Calculated properties

Within DFT-r2SCAN, CaB₂C₁₄ (Cmm2, No. 35) is found to have a magnetization M of 0.00 Bohr magnetons per atom.

Within r2SCAN+D4, the lithium selenide LiSe (P6₃/mmc, No. 194) is found to have a magnetization M of 0.00 Bohr magnetons per atom.

the yttrium germanide YGe₂ (I4₁/amd, No. 141) was studied in DFT-PBEsol, where its magnetization M equals 0.00 Bohr magnetons per atom.

the strontium lead oxide SrPb₂O (I4/mmm, No. 139) was studied in r2SCAN+rVV10, where its magnetization M equals 0.00 Bohr magnetons per atom.

Within DFT-r2SCAN, NaBaBr3 (Cmcm) is found to have a magnetization M of 0.00 Bohr magnetons per atom.

the potassium thallium selenide KTlSe (P3m1, No. 156) was studied in r2SCAN+rVV10, where its magnetization M equals 0.00 Bohr magnetons per atom.

Within r2SCAN+rVV10, SrSnBi₂ intermetallic (I4̄2d, No. 122) is found to have a magnetization M of 0.00 Bohr magnetons per atom.

the bismuth niobium sulfide BiNb₃S₆ (P6₃22, No. 182) was studied in DFT-r2SCAN, where its magnetization M equals 0.00 Bohr magnetons per atom.